DFT results

Ba3Ti2O7 (space group Imm2), -3% biaxial strain in the (010) plane, other dimensions held; DFT-PBEsol (remark: doubtful); hole effective mass mh* harmonically averaged over directions: 0.719 m_e
CuZnHgBSe4 (space group I-4); DFT-r2SCAN; hole effective mass mh* harmonically averaged over directions: 0.316 m_e
C10H16N2O2 (space group P-1), at 1 GPa; DFT (LDA) (remark: doubtful); hole effective mass mh* harmonically averaged over directions: 4.629 m_e
In4Si3GeO14 (space group R-3m); DFT-r2SCAN; hole effective mass mh* harmonically averaged over directions: 3.110 m_e; 50th-percentile optical transition energy: 11.03 eV
C4H12Br6O4Ta2 (space group P-1); r²SCAN+D3(BJ) (remark: doubtful); hole effective mass mh* harmonically averaged over directions: 5.797 m_e
GaLiK2F6 (space group Fm-3m), at 10 GPa; GLLB-SC (remark: doubtful); hole effective mass mh* harmonically averaged over directions: 2.965 m_e
AlScO3 (space group P63/mmc); DFT-PBEsol; hole effective mass mh* harmonically averaged over directions: 0.830 m_e
Al4ZnAs4S (space group R3m), -3.6% biaxial strain in the (0001) plane; DFT-PBEsol; hole effective mass mh* harmonically averaged over directions: 0.307 m_e; E_strained − E_unstrained: 29.54 meV per atom; average in-plane stress (tensile positive): -6.203 GPa
BiAs3Se6 (space group P21/m), +0.75% biaxial strain in the (001) plane; DFT-PBEsol; hole effective mass mh* harmonically averaged over directions: 0.516 m_e; E_strained − E_unstrained: 0.557 meV per atom; average in-plane stress (tensile positive): 0.555 GPa
PdSrAs2O6 (space group R3m); DFT-r2SCAN; hole effective mass mh* harmonically averaged over directions: 5.526 m_e; polycrystalline shear modulus in the Voigt-Reuss-Hill approximation: 24.16 GPa; isotropic Young's modulus in the Voigt–Reuss–Hill (VRH) scheme: 64.77 GPa; Poisson's ratio νH in the Hill approximation: 0.341; longitudinal sound velocity vl (polycrystalline): 4.793 km s⁻¹
Sr2OTe (space group P4/nmm); DFT-PBEsol; hole effective mass mh* harmonically averaged over directions: 0.611 m_e; 50th-percentile optical transition energy: 5.301 eV
6H-SiC (space group P63mc), +3.6% shear strain between [11-20] and [1-100]; GFN1-xTB (tight binding); hole effective mass mh* harmonically averaged over directions: 0.993 m_e; E_strained − E_unstrained: 6.247 meV per atom; stress in shear: 4.924 GPa; vs experimental value: SiC (6H, P63mc): hole mass 1 m_e (p-type, Hall measurements)
zinc-blende SiGe, +2% uniaxial strain along [001], other dimensions held; DFT-PBEsol; hole effective mass mh* harmonically averaged over directions: 0.140 m_e; E_strained − E_unstrained: 3.481 meV per atom; applied uniaxial stress (σ > 0 for tension): 2.708 GPa
Ga2BaB2S7 (space group R32); DFT-PBEsol (remark: doubtful); hole effective mass mh* harmonically averaged over directions: 4.036 m_e
GaAl4NP4 (space group Imm2); PBEsol+D3(BJ); hole effective mass mh* harmonically averaged over directions: 0.441 m_e
Rb2PtF6 (space group P-3m1); rev-vdW-DF2 (remark: doubtful); hole effective mass mh* harmonically averaged over directions: 8.107 m_e